{"compound": "Ba5V5O14", "space_group": "P-3m1", "system": "(01-11) surface, ending in Ba over Ba and O", "method": "r2SCAN", "work function [eV]": 1.89}
{"compound": "Cu2HgGeTe3S", "space_group": "No. 8", "system": "(1 0 0) surface, terminated by a half layer of Hg over Cu2Ge", "method": "r2SCAN+rVV10", "work function [eV]": 4.64}
{"compound": "Sc6FeGa2", "space_group": "No. 189", "system": "(0001) surface, terminated by Sc3Fe over Sc3Ga2", "method": "r2SCAN", "work function [eV]": 2.93}
{"compound": "cubic SrNbO3", "system": "(2 1 0) surface, terminated by a half layer of SrO over NbO2", "method": "r2SCAN", "work function [eV]": 2.36}
{"compound": "AgCuHgSnSe4", "space_group": "No. 82", "system": "(0 0 1) surface, terminated by Hg (out of AgHg) over 2 Se", "method": "r2SCAN+rVV10", "work function [eV]": 3.78}
{"compound": "YRu2RhB2", "space_group": "Cmmm", "system": "(110) surface, ending in B over RuRh", "method": "r2SCAN", "work function [eV]": 5.28}
{"compound": "MnPd5", "space_group": "No. 189", "system": "(10-10) surface, terminated by 2 Pd over MnPd", "method": "r2SCAN", "work function [eV]": 4.66}
{"compound": "cubic Laves phase NdPt2", "system": "(3 3 1) surface, terminated by a half layer of Pt over Nd", "method": "r2SCAN", "work function [eV]": 3.49}
{"compound": "RhCu2", "space_group": "No. 164", "system": "(0001) surface, terminated by Cu over Rh", "method": "r2SCAN", "work function [eV]": 5.01}
{"compound": "La4Bi2O", "space_group": "No. 139", "system": "(1 0 1) surface, terminated by LaO over La", "method": "r2SCAN+rVV10", "work function [eV]": 2.36}
{"compound": "Ta3Zn2N", "space_group": "No. 213", "system": "(1 1 0) surface, terminated by 2 Ta over 2 Zn", "method": "r2SCAN", "work function [eV]": 4.10}
{"compound": "Y3MgZn4", "space_group": "No. 166", "system": "(0001) surface, terminated by a half layer of Mg over Zn", "method": "r2SCAN", "work function [eV]": 3.88}